r2SCAN predicts that tetragonal MgSnTm (space group #139) has a density of 7.01 g/cm^3, an energy above the convex hull of competing phases of -71 meV per atom and a DOS(E_F) of 0.30 per eV per atom.
r²SCAN+rVV10 gives orthorhombic As2CdSr2 (space group #36) a formation energy per atom of -1.15 eV atom⁻¹.